DFT results

At the r2SCAN+D3 level, GdVO4 in I41/amd shows an elastic stiffness c33 of 318 GPa, an elastic stiffness c44 of 46.2 GPa and an elastic stiffness c66 of 13.7 GPa.